Calculations on Ag3Al5 in P4mm with r2SCAN+rVV10 yield a density of states within about 0.4 eV of the Fermi energy of 0.287 states/eV per atom. With HSE06, we obtain for MgCdO$_{2}$ in I$\bar{4}$2d a unit-cell parameter a of 4.845 Å and a c lattice constant of 9.441 Å. With PBEsol, we obtain for phosphorus on the sulfur site (P$_{\mathrm{S}}$) (site 5 of 7) in Cd$_{5}$Zn$_{3}$S$_{7}$Se in P3m1 (sublattice concentration 1/21) a ΔE$_{sub}$ of 2.25 eV. Calculations on the (001) face of ScAu$_{8}$Ga$_{2}$ in C2/m (t$_{film}$ = 13.0 Å) with PBEsol yield a calculated band gap of 0.00 eV.